DFT results

| compound | space group | system | functional | remark | result | measured |
|---|---|---|---|---|---|---|
| zinc-blende ZnSe | F-43m | (110) surface, 10.0 Å film | LDA | - | VBM depth below vacuum 5.9 eV | ionisation energy = 6.82 eV ((110) face, photothreshold) |
| trigonal ordered InSe0.75S0.25 | P3m1 | cadmium at the indium position (Cd(In)) (site 1 of 4), 1 of 16 replaced | PBE+D3(BJ) | - | substitution energy E_sub 0.8 eV | - |
| orthorhombic tantala | Pmmn | (010) surface plane, d_slab = 13.1 Å | revPBE | - | conduction band minimum below the vacuum level 4.1 eV | Ta2O5 (phase not stated): electron affinity = 3.3 eV |
| hexagonal MgCdZnTe3 | P63mc | - | HSE06@PBE | - | calculated VBM–CBM gap 1.8 eV | - |
| berndtite (tin(IV) sulfide) | P-3m1 | - | revPBE+D3(BJ) | - | calculated VBM–CBM gap 1.3 eV | band gap = 2.2 eV (n-type) |
| Li4Ga4Si3Ge | P-43m | - | GGA-PBEsol | - | formation energy from the elements -0.2 eV/atom | - |
| Si5GeN8 | Pm | neutral N vacancy (site 7 of 8), 42-atom cell, from the pure elements | SevenNet-0 (machine-learned potential) | - | E_form 5.6 eV | - |
| monoclinic KH2PO3Te | Cm | silicon at the phosphorus position (Si(P)), 1 of 4 replaced | r²SCAN | - | substitution energy E_sub -0.9 eV | - |
| monoclinic HfTiGe2Si2 | C2 | (100) surface plane, d_slab = 8.7 Å | PW91 | - | electronic DOS in a window of about ±0.2 eV centered on the Fermi energy 0.458 states/eV per atom | - |
| orthorhombic SnPtSe4 | Imma | (110) surface plane, d_slab = 5.4 Å | GGA-PBE | - | VBM depth below vacuum 5.3 eV | - |
| Ge4TeSe3 | - | sheet | r²SCAN | doubtful: it relaxed to a cell whose proportions differ from the given one's by over 8% | VBM depth below vacuum 4.7 eV | - |
| rocksalt barium telluride | - | (110) surface plane, d_slab = 12.3 Å | HSE | - | calculated lowest direct band-gap energy E_dir 1.938 eV | - |